Calculations on the (010) face of orthorhombic GaHgS2Cl in Pnnm with band alignment in G0W0 (on r2SCAN's bands) yield an IP (G0W0, most stable surface) of 8.00 eV and an electron affinity χ at the G_0W_0 level of 5.52 eV.